First-principles data

We ran HSE06 hybrid DFT on a substitutional C impurity at the O site paired with a substitutional Nb impurity at the Zr site in baddeleyite (zirconium(IV) oxide) (charge 0, spin 1/2, on the O site with 4 Zr at a mean 2.21 Å, about C1 symmetry, nucleus: Zr with 6 O at 2.04 to 2.29 Å and 1 C at 2.38 Å, 2.38 Å from the atom with the most spin) (remark: hardly checked against measurements for such a metal; this charge is never the stable one; the isotropic part lacks core polarization) and found that its ⁹¹Zr anisotropic hyperfine coupling constant b (A∥ = a + 2b) is -13.1 MHz.
We ran PBEsol on r²SCAN geometries on amorphous Ti42Si8N50 with one Ti atom replaced by Be (mean value over the sites sampled) (remark: not checked against measurements; a learned potential made the glass) and found that its ΔE_sub, reference: bulk Be, bulk Ti is 1.56 eV.
We ran ωB97X-D3(BJ) on gaseous Cu(CH3N(CH3)CH2CH(CH2)O)(dmap) (dmap: 1-dimethylamino-2-propoxide) (remark: a species has a lower, rearranged form) and found that its magnitude of the dipole moment is 2.84 D.
When an interstitial O2 molecule in amorphous In-Ga oxide (In:Ga = 1:5) (charge 0, as a triplet O2 molecule, with O bonded to no metal, and O bonded to no metal) is calculated with r2SCAN meta-GGA (remark: a learned potential made the glass), the O–O bond distance is 1.214 Å, the largest harmonic vibrational wavenumber with only the defect atoms free to move is 1512 cm-1 and the average Bader charge of those O atoms is -0.08 e.
We ran r²SCAN+rVV10 on single-layer CuSbP2S6 with the CuInP2S6 structure (second-lowest form kept from a search in a 2×1 cell, on the polar form's lattice, space group P21) (remark: not checked against measurements; only roughly relaxed, and may have returned to the polar or another known form) and found that its energy measured from the polar state is 32 meV per 10-atom cell, its magnitude of the vacuum-level offset between its two sides is 0.00 V and its height difference h between the uppermost and lowermost atomic planes is 4.35 Å.
We ran DD-PBE0 on HSE06 geometries on Mg on In's site next to N on O's site in bixbyite In2O3 [Ia-3] (charge +2, spin 1, on the In site with 6 O at a mean 2.19 Å, about C1 symmetry, nucleus: In with 5 O at 2.07 to 2.19 Å, 3.07 Å from the atom with the most spin) and found that its indium-115 quadrupole coupling constant eQV_zz/h is -118 MHz and its Voronoi spin population of the atom is 0.001 electrons.
We ran rev-vdW-DF2//r²SCAN+rVV10 on the reaction H* → H(g) (desorption of a radical) at a surface As adatom on otherwise clean InAs(111)B-2×2 (with a bare neighbouring As atom, 1.92 nm² surface cell) (remark: not checked against measurements; includes a rearrangement of the surface; the surface rearranged as it relaxed) and found that its energy change on desorption is 1.40 eV.
When a substitutional N impurity at the O site paired with a substitutional Zr impurity at the Ga site in monoclinic gallium sesquioxide (charge 0, on the O site with 4 Ga at 1.87 to 2.07 Å and the Ga site with 6 O at 1.94 to 2.07 Å, atom: N with 3 Ga at 1.86 to 2.00 Å and 1 Zr at 2.11 Å, part of the defect) is calculated with r²SCAN ΔSCF (remark: such values missed their lab check), the N 1s core-level shift with respect to N_O in the -1 charge state is 0.39 eV, the initial-state N 1s binding-energy shift with respect to the N_O defect with charge -1 is 0.40 eV and the final-state contribution to the N 1s core-level shift relative to N on the O site in charge state -1 is -0.01 eV.
We ran rev-vdW-DF2//r²SCAN+rVV10 on TaCl5/m-HfO2(001) (clean surface) (coverage 0.95 per nm², reacted: split into TaCl4 (on Hf and O) and Cl (on Hf), 1 Ta-Cl bond opened) (remark: not checked against measurements; the surface is metastable, as it has a lower form; other products may be lower) and found that its adsorption energy of the reacted state relative to the gas-phase molecule (negative if exothermic) is -3.87 eV.
We ran ωB97X-D3(BJ) on the gas-phase addition Mo((CH3)3CN)2Cl2 + HCl → Mo((CH3)3CNH)((CH3)3CN)Cl3 and found that its Hirshfeld charge of Mo in the first reactant is 0.70 e, its length of the reacting H–Cl bond in the second reactant is 1.28 Å and its Mayer bond index for the H-Cl bond that reacts in the second reactant is 0.99.
We ran PBEsol on HSE06 geometries on a substitutional Ti impurity at the Al site in wurtzite aluminium nitride [P63mc, #186] (charge -1, spin 1, about C3v symmetry, nucleus: Al with 4 N at 1.84 to 1.92 Å, 3.22 Å from the atom with the most spin, mean of 3 alike) (remark: the isotropic part lacks core polarization) and found that its a_iso(²⁷Al) is 3.75 MHz and its ²⁷Al dipolar hyperfine coupling b (A_∥ = a_iso + 2b) is -0.26 MHz.
We ran rev-vdW-DF2 on the reaction AlFI2* → AlFI* + I* on Al-terminated NiAl(100) (remark: this method missed its lab check; no saddle, as the path falls straight to the products; the top lies below the separated reactants or products) and found that its E_a along the proposed path (from the adsorbed reactant) is -0.05 eV and its energy of the highest point on the proposed path relative to the gas-phase reactant is -3.05 eV.
We ran r²SCAN+rVV10 on Si0.5Ge0.5(100)-(2×1) with one H per dimer atom, after substituting F for 0.8 H per nm² (A = 1.23 nm² per surface cell) (remark: from a provisional projection; one random arrangement of the alloy) and found that its initial mean ICOHP of intact Si–Ge backbonds, surface Si later bonded to 1 added F is -5.31 eV and its mean ICOHP of the intact Si–Ge back bonds after modification, for surface Si bonded to 1 added F is -5.43 eV.
We ran rev-vdW-DF2 on the band of the bend of OH bonded to Ga (mixed with the bend of OH bonded to two Zn; the lower in wavenumber of 2 such; one mode per cell) at the reacting site before the step O-H* + O-AlCl2* → (O)2AlCl* + HCl (earlier: AlCl3 monomer binds at O-H and loses Cl as HCl) on amorphous InGaZnO4 with 6.9 OH per nm² (1.2 nm² cell) (remark: such values missed their lab check in r2SCAN+rVV10; one small patch, and a learned potential made the glass; other bonds also changed, which the equation doesn't show) and found that its harmonic vibrational frequency is 817 cm-1.
We ran r2SCAN meta-GGA on an O atom (bonded to 2 In and 1 Ga; 2.45 Å from the defect) (the higher in shift of 2 such) at interstitial H (charge -1; as H on metal; nearest metals Ga at 1.6 Å, In at 2.1 Å, Ga at 3.0 Å, Ga at 3.1 Å and Ga at 3.4 Å) in a-In-Ga-O (cation ratio In:Ga = 2:1) (remark: not checked against measurements; a learned potential made the glass; usually not the lowest form at this charge; without the cell's charged background, about 0.2 eV higher per unit of positive charge; with the core hole its sign may differ) and found that its initial-state contribution to the O 1s binding energy shift from the average over O atoms in the defect-free film is -0.38 eV and its initial-state O 1s core-level binding energy shift relative to the same atom in the defect-free structure is -0.13 eV.
We ran optB88-vdW//rev-vdW-DF2 on CH3O on CoSi2(110) with mixed Co/Si termination (lateral cell area: 1.21 nm²) (remark: not checked against measurements; the surface itself rearranges; at best metastable in rev-vdW-DF2; lies above a mixture of thinner and denser layers in rev-vdW-DF2) and found that its mean energy of formation per adspecies at a surface density of 11.5 nm⁻², relative to CH4(g), H2O(g) and H2(g) is 0.65 eV.
When the reaction SiCl3OC(CH3)(CHC(CH3)(O))* → SiCl2OC(CH3)(CHC(CH3)(O))* + Cl* on Ni/Si-terminated NiSi(010) (axes b < a < c) is calculated with optB88-vdW//rev-vdW-DF2 (remark: the same calculation in rev-vdW-DF2 missed its lab check), the E_a,app (from the gas-phase reactant) is -1.80 eV.
We ran HISS on a Si vacancy defect near the (001) Si/Si4O5N2 interface (3.4 angstroms inside the silicon from interface 1) (remark: one site in one model; one charge is only metastable; a nearby site is lower; a lower state of another sort isn't counted; the same calculation in HSE06 missed its lab check) and found that its thermodynamic transition level ε(+2/+1) relative to the Si valence band maximum is -0.06 eV and its thermodynamic transition level ε(-1/-2) relative to the Si valence band maximum is 1.50 eV.
We ran r²SCAN+rVV10//rev-vdW-DF2 on Ir(CH3C(O)CHC(CH2)O)(CO)2 adsorbed on a (100)-oriented iridium substrate (remark: the same calculation in rev-vdW-DF2 missed its lab check) and found that its formation energy ΔE_f with respect to solid iridium and gaseous CH4, H2O and H2 is 6.63 eV.
We ran HSE06 on r²SCAN+rVV10 geometries on ferroelectric orthorhombic (Pca2_1) ZrO2 with 1.56% uncompensated oxygen vacancies (per O site) ((111)-oriented film under 0% in-plane biaxial strain, Zr32O63 cell, homogeneous switching through the tetragonal structure) and found that its calculated VBM–CBM gap (at the transition state) is 2.24 eV.
We ran DD-r²SCAN on a substitutional Li impurity at the Mg site paired with a substitutional Li impurity at the Mg site in rocksalt magnesium monoxide (lowest-energy structure taken separately for each charge) (remark: not checked against measurements) and found that its V_rel (q = 0) is 1.6 Å^3.
We ran ωB97M-V//r²SCAN+rVV10 on the ligand transfer F* + Ga(CH3)3 → CH3* + GaF(CH3)2, which hands CH3 to a top Hf atom (originally bonded to 6 F) on amorphous-state HfF4 (A = 1.39 nm² per surface cell) (remark: not checked against measurements; one site of one small amorphous model) and found that its energy of adsorption before the reaction step (negative if bound) is -0.90 eV, its overall reaction energy, separated reactants to separated products is 0.98 eV, its reaction energy to the adsorbed products, referenced to the separated reactants, excluding desorption is -0.93 eV and its desorption energy of the volatile product is 1.91 eV.
When a substitutional As impurity at the Si site paired with a substitutional vanadium impurity at the Si site in 4H-carborundum [P63mc, #186] (hk configuration on Si sites, total magnetic moment 1 μ_B for q = +1 and 2 μ_B for q = 0) is calculated with HISS (remark: such values missed their lab check), the vertical emission energy for radiative capture of an electron by the defect in charge state +1 is 1.71 eV, the vertical photoionisation energy for electron release from charge state 0 is 2.56 eV, the E_em^vert (h⁺ capture, initial q = 0) is 1.12 eV and the Franck-Condon photoionization energy for hole release from charge +1 is 1.97 eV.
We ran TASK on r²SCAN geometries on Ti-substituted Zn2SnO4 (P4122) (3.12% Zn-site substitution, [Ti] = 7.7×10²⁰ cm⁻³) (neutral dopant in a periodic supercell, site coordinated by 6 O, undoped r2SCAN lattice parameters, without SOC) (remark: not checked against measurements) and found that its mean energy of the second-lowest minority-spin Ti d level in the conduction band above the valence band edge is 5.84 eV, its second-lowest minority-spin Ti d conduction-band level, bottom above the VBM is 5.68 eV, its upper edge of the second-lowest minority-spin Ti d level in the conduction band relative to the VBM is 6.18 eV, its filling of the second-lowest minority-spin Ti d level in the conduction band is 0.0 % and its Ti share of the second-lowest minority-spin Ti d level in the conduction band is 43 %.